Computed values

When a K-on-Rb substitution in CsRbBr2F2 (space group I4mm, tetragonal) (on 1 of 5 sublattice sites) is calculated with r2SCAN+D3(BJ)-ATM, the substitution energy E_sub is 0.07 eV.
When a Ga-on-Cd substitution in CdGeN2 (space group I-42d, tetragonal) (on 1 of 10 sublattice sites) is calculated with DFT (LDA) (remark: doubtful: it includes the strain energy of another functional's geometry), the substitution energy E_sub is -0.37 eV.